Q: What does r2SCAN+SOC give for the (110) In4PtSr surface (Cmcm) (13.2 Å thick)?
A: The electronic density of states near the Fermi level (within about 0.2 eV) is 0.407 states/eV per atom.

Task: estimate the vdW-DF-C09 result for Ba2GaSe (Cmcm).
Answer: electronic density of states near the Fermi level (within about 0.2 eV) 0.644 states/eV per atom

Q: What does HSE06 give for the (100) NiCoCaGe2 surface (I-4m2) (4.0 Å thick)?
A: The electronic density of states near the Fermi level (within about 0.2 eV) is 0.383 states/eV per atom, the spin polarisation near the Fermi level is -27.71 % and the max. atomic spin moment ms is 2.013 μ_B.

Task: estimate the r2SCAN result for the (110) AgNiPt2 surface (P4/mmm) (5.8 Å thick).
Answer: electronic density of states near the Fermi level (within about 0.2 eV) 0.990 states/eV per atom, spin polarisation near the Fermi level -48.08 % and max. atomic spin moment ms 1.180 μ_B

Q: What does v2-sregTM give for a (100) film of Au3SbBi2 (about 14 Å thick ({11-20} on the underlying hexagonal axes))?
A: The electronic density of states near the Fermi level (within about 0.2 eV) is 0.434 states/eV per atom.

Q: What does r2SCAN give for the (110) HfY2N3 surface (I4/mmm) (9.5 Å thick)?
A: The electronic density of states near the Fermi level (within about 0.2 eV) is 0.192 states/eV per atom.

Q: What does PBEsol give for a (110)-oriented slab of Au8Pd (≈12-Å-thick layer, film plane {100} in the underlying cubic frame, outermost Au exchanged for Li)?
A: The electronic density of states near the Fermi level (within about 0.2 eV) is 0.309 states/eV per atom.

Q: What does r2SCAN+SOC give for SnPd6La2 (P-3m1)?
A: The electronic density of states near the Fermi level (within about 0.2 eV) is 0.552 states/eV per atom.

Q: What does HSE06 give for BiPd4Pt (C2/m)?
A: The electronic density of states near the Fermi level (within about 0.2 eV) is 0.384 states/eV per atom.

Q: What does HSEsol give for the (11-20) Pd3Pt surface (P-6m2) (5.5 Å thick)?
A: The electronic density of states near the Fermi level (within about 0.2 eV) is 0.994 states/eV per atom.

Task: estimate the OFR2 result for the (001) Ni2Ir surface (I4/mmm) (10.3 Å thick).
Answer: electronic density of states near the Fermi level (within about 0.2 eV) 1.688 states/eV per atom

Task: estimate the r2SCAN+rVV10 result for the (001) RuTa2Si2 surface (C2/m) (7.9 Å thick).
Answer: electronic density of states near the Fermi level (within about 0.2 eV) 0.816 states/eV per atom

Task: estimate the PBEsol result for PdIr2Ti3 (P4/mmm).
Answer: electronic density of states near the Fermi level (within about 0.2 eV) 1.097 states/eV per atom, Hill-averaged shear modulus GH 74.09 GPa, modulus of elasticity (Hill average) 199.5 GPa, c11 327.7 GPa, c12 149.1 GPa and c13 172.3 GPa

Q: What does r2SCAN give for the (100) CuNiZr2 surface (P21/m) (9.9 Å thick)?
A: The electronic density of states near the Fermi level (within about 0.2 eV) is 0.883 states/eV per atom.

Task: estimate the HSE06 result for the (100) Zn2Pd3Pt2 surface (C2/m) (13.1 Å thick).
Answer: electronic density of states near the Fermi level (within about 0.2 eV) 0.509 states/eV per atom

Q: What does PBEsol give for the (001) CuAg surface (P21/m) (6.0 Å thick)?
A: The electronic density of states near the Fermi level (within about 0.2 eV) is 0.279 states/eV per atom.